First-principles data

* ZrB2 [P6/mmm], interstitial C, under 1 bar each of CH4 and H2, if no compound forms: r²SCAN+rVV10 on rescaled r²SCAN geometries (remark: not checked against measurements) log10 of the solubility in C atoms per host atom (100 °C) -67.8, log10 of the solubility in C atoms per host atom (400 °C) -35.3, log10 of the solubility in C atoms per host atom (800 °C) -20.0